Calculated properties

| compound | symmetry | system | method | average volume per atom [Å³ per atom] |
|---|---|---|---|---|
| ordered GaP0.25As0.25Sb0.5 | No. 25 | under uniaxial strain of -0.75% in the [010] direction | vdW-DF3-opt2 | 25 |
| MgGaNiRu | No. 47 | - | GGA-PBEsol | 13 |
| InSnSb | P63mc | - | r²SCAN | 30 |
| MoPt | Pmma | - | r2SCAN+SOC | 15 |